Computed values

GGA-PBEsol gives a neutral vacancy on the Ga sublattice (VGa) in Ta₃GaC₂ (space group P6₃/mmc) (48-atom cell, from the pure elements) a defect formation energy of 3.1 eV.
rev-vdW-DF2 predicts that neutral antisite Ti on the Ir sublattice (TiIr) in TiIrSi (space group P31m) (27-atom cell, from the pure elements) (remark: doubtful: it includes the strain energy of another functional's geometry) has a defect formation energy of 0.8 eV.